Simulation summary

Crystal	Case	Method	Remark	Result
compacted SiO2 glass	one H2 molecule	PBE0-D3(BJ) on r2SCAN+rVV10 geometries	not checked against measurements; the glass is a bond-switching model	energy barrier for permeation from the gas phase to the highest saddle point on the most favourable path through the glass, median across 5 simulation cells 0.68 eV; activation energy for diffusion, from the most stable site to the top of the easiest path through the glass (median of 5 cells) 0.79 eV
porous OSG low-k dielectric (SiCOH) with Si:CH3 = 3:2 (represented by Si27C18O45H54)	one CH4 molecule, diffusion bottleneck in a single cell, its center 3.16 Å from the closest atom of the guest-free glass, closest contact d(H···H) = 2.90 Å	r2SCAN on r2SCAN+rVV10 geometries	not checked against measurements; the glass is a bond-switching model	activation energy for permeation, from the gas phase to the top of the easiest path through the glass -0.04 eV; diffusion activation energy E_D (maximum along the most favourable pathway through the glass, measured from the most stable site) 0.00 eV